First-principles data

1. BaRuP (101) surface [No. 129], t_film = 7.4 Å: optB88-vdW work function Φ 3.28 eV
2. ScRuNiZn [F-43m], (110) surface, 4.3 Å film: HISS work function Φ 3.30 eV
3. Ta8Ir (110) surface [No. 139], t_film = 20.5 Å: r²SCAN work function Φ 4.85 eV
4. MnPt2Al (110) surface [No. 123], t_film = 12.1 Å: HSE (remark: not the ground state) work function Φ 4.67 eV
5. Sc6FeZn5 (001) surface [No. 71], t_film = 13.7 Å: GGA-PBEsol work function Φ 3.81 eV
6. Cu4As (100) surface [No. 87], t_film = 8.7 Å: r²SCAN work function Φ 4.38 eV
7. HfCo4Ge6 (001) surface [No. 121], t_film = 8.5 Å: HSE work function Φ 5.02 eV
8. BaMnP (100) surface [No. 129], t_film = 9.4 Å: HSE (remark: doubtful) work function Φ 2.51 eV